Task: estimate the transition-state theory on rev-vdW-DF2//r2SCAN+rVV10 result for the ligand transfer F* + SnCl4 → Cl* + SnFCl3, which hands Cl to a top In atom (originally bonded to 3 O and 3 F) on fluorinated bixbyite In2O3(111), with 3.4 F per nm² (1.78 nm² cell) (remark: r2SCAN+rVV10 missed its lab check on barriers; a higher saddle may lie on the way; the barrier may be largely the molecule's release from another site; the products lie above the transition state).
Answer: log10 of the rate of crossing the barrier in s⁻¹ (from the gas at 1 Torr, per free site, 250 °C) 0.8 and log10 of the rate of crossing the barrier in s⁻¹ (from the gas at 1 Torr, per free site, 350 °C) 0.7

Q: What does transition-state theory on HSE06-D3(BJ)//r2SCAN+rVV10 with a ωB97M-V cluster correction give for the etch step (*Ge)2(*SiH)Ge• + CH2F2(g) → (*Ge)2(*SiH)GeF + CH2F(g) (the dangling bond taking F from CH2F2) on (100) surface of Si0.5Ge0.5 in the 2×1 reconstruction with one H at each end of every dimer (1.22 nm² slab model) (remark: r2SCAN+rVV10 missed its lab check on barriers; one random arrangement of the alloy; semilocal DFT tends to lower or remove radicals' barriers)?
A: The log10 of the rate of crossing the barrier in s⁻¹ (from the gas at 1 Torr, per free site, 25 °C) is -21.3, the log10 of the rate of crossing the barrier in s⁻¹ (from the gas at 1 Torr, per free site, 250 °C) is -10.7, the log10 of the rate of crossing the barrier in s⁻¹ (from the gas at 1 Torr, per free site, 600 °C) is -4.8, the log10 of the rate constant of crossing the barrier in s⁻¹ (from the adsorbed state, 25 °C) is -13.7 and the log10 of the rate constant of crossing the barrier in s⁻¹ (from the adsorbed state, 250 °C) is -2.3.

Task: estimate the transition-state theory on ωB97M-V//r2SCAN+rVV10 with a CCSD(T) cluster correction result for the ligand transfer F* + BBr3 → Br* + BFBr2, which hands Br to a top Si atom (originally bonded to 3 O and 1 F) on a-SiO2 with 4.1 F/nm² (A = 1.45 nm² per surface cell) (remark: r2SCAN+rVV10 missed its lab check on barriers; one patch of a glass that a learned potential made; the surface is metastable, as it has a lower form).
Answer: log10 of the rate of crossing the barrier in s⁻¹ (from the gas at 1 Torr, per free site, 150 °C) -14.8, log10 of the rate of crossing the barrier in s⁻¹ (from the gas at 1 Torr, per free site, 250 °C) -11.9, log10 of the rate of crossing the barrier in s⁻¹ (from the gas at 1 Torr, per free site, 350 °C) -9.9, log10 of the rate constant of crossing the barrier in s⁻¹ (from the adsorbed state, 150 °C) -8.9, log10 of the rate constant of crossing the barrier in s⁻¹ (from the adsorbed state, 250 °C) -4.9 and log10 of the rate constant of crossing the barrier in s⁻¹ (from the adsorbed state, 350 °C) -2.2

Q: What does transition-state theory on rev-vdW-DF2//r2SCAN+rVV10 give for the etch step CF4(g) → CF3 (near the surface, with no covalent bond to it) + F (on 1 Cu), with the surface's Cu-Cu and Cu-Cu formed (CF4 breaking its C-F bond) on clean Cu2O(111) surface (1.24 nm² slab model) (remark: not checked against measurements; the surface is metastable, as it has a lower form)?
A: The log10 of the rate of crossing the barrier in s⁻¹ (from the gas at 1 Torr, per free site, 25 °C) is -19.0, the log10 of the rate of crossing the barrier in s⁻¹ (from the gas at 1 Torr, per free site, 250 °C) is -8.9, the log10 of the rate of crossing the barrier in s⁻¹ (from the gas at 1 Torr, per free site, 600 °C) is -3.3, the log10 of the rate constant of crossing the barrier in s⁻¹ (from the adsorbed state, 25 °C) is -10.9 and the log10 of the rate constant of crossing the barrier in s⁻¹ (from the adsorbed state, 250 °C) is -0.2.

Q: What does transition-state theory on rev-vdW-DF2//r2SCAN+rVV10 give for the etch step NF3(g) → F (on 1 Al) + NF2 (on 1 O), with the surface's O-Al and O-Al formed (NF3 breaking its N-F bond) on unmodified α-Al2O3(0001) surface (A = 1.37 nm² per surface cell) (remark: not checked against measurements; a lower path may exist)?
A: The log10 of the rate of crossing the barrier in s⁻¹ (from the gas at 1 Torr, per free site, 25 °C) is 3.9, the log10 of the rate of crossing the barrier in s⁻¹ (from the gas at 1 Torr, per free site, 250 °C) is 3.2, the log10 of the rate of crossing the barrier in s⁻¹ (from the gas at 1 Torr, per free site, 600 °C) is 3.0, the log10 of the rate constant of crossing the barrier in s⁻¹ (from the adsorbed state, 25 °C) is 8.5, the log10 of the rate constant of crossing the barrier in s⁻¹ (from the adsorbed state, 250 °C) is 10.6 and the log10 of the rate constant of crossing the barrier in s⁻¹ (from the adsorbed state, 600 °C) is 11.7.

Task: estimate the transition-state theory on rev-vdW-DF2//r2SCAN+rVV10 result for the ligand transfer F* + SiCl3(CH3) → Cl* + SiFCl2(CH3), which hands Cl to a top Hf atom (originally bonded to 6 F) on amorphous HfF4 (1.39 nm² cell) (remark: r2SCAN+rVV10 missed its lab check on barriers; one site of one small amorphous model).
Answer: log10 of the rate of crossing the barrier in s⁻¹ (from the gas at 1 Torr, per free site, 150 °C) -2.7, log10 of the rate of crossing the barrier in s⁻¹ (from the gas at 1 Torr, per free site, 250 °C) -2.2, log10 of the rate of crossing the barrier in s⁻¹ (from the gas at 1 Torr, per free site, 350 °C) -1.9, log10 of the rate constant of crossing the barrier in s⁻¹ (from the adsorbed state, 150 °C) 5.0, log10 of the rate constant of crossing the barrier in s⁻¹ (from the adsorbed state, 250 °C) 6.3 and log10 of the rate constant of crossing the barrier in s⁻¹ (from the adsorbed state, 350 °C) 7.2

Task: estimate the transition-state theory on RPBE//r2SCAN+rVV10 result for the etch step (*Ge)2(*GeH)GeBr + HF(g) → (*Ge)2GeBrF + *GeH2 (HF breaking the Ge-Ge dimer bond) on hydrogen-passivated Ge(100)-2×1 surface with one hydrogen atom on each dimer atom (1.28 nm² slab model) (remark: r2SCAN+rVV10 missed its lab check on barriers).
Answer: log10 of the rate of crossing the barrier in s⁻¹ (from the gas at 1 Torr, per free site, 25 °C) -22.7, log10 of the rate of crossing the barrier in s⁻¹ (from the gas at 1 Torr, per free site, 250 °C) -11.6 and log10 of the rate of crossing the barrier in s⁻¹ (from the gas at 1 Torr, per free site, 600 °C) -5.5

Task: estimate the transition-state theory on RPBE//r2SCAN+rVV10 result for the reaction NH2N(CH3)2(g) → NH2* + N(CH3)2* (dissociative adsorption; NH2 goes to the N rest atom and N(CH3)2 to the Al adatom) at an adatom and the nearest rest atom (bare Al and bare N) on clean AlN(000-1) with a 2×2 Al-adatom reconstruction (lateral cell area of 1.00 nm²) (remark: r2SCAN+rVV10 missed its lab check on barriers).
Answer: log10 of the rate of crossing the barrier in s⁻¹ (from the gas at 1 Torr, per free site, 1100 °C) 2.1, log10 of the rate of crossing the barrier in s⁻¹ (from the gas at 1 Torr, per free site, 1350 °C) 2.1, log10 of the rate of crossing the barrier in s⁻¹ (from the gas at 1 Torr, per free site, 1600 °C) 2.1, log10 of the rate constant of crossing the barrier in s⁻¹ (from the adsorbed state, 1100 °C) 8.6, log10 of the rate constant of crossing the barrier in s⁻¹ (from the adsorbed state, 1350 °C) 9.3 and log10 of the rate constant of crossing the barrier in s⁻¹ (from the adsorbed state, 1600 °C) 9.9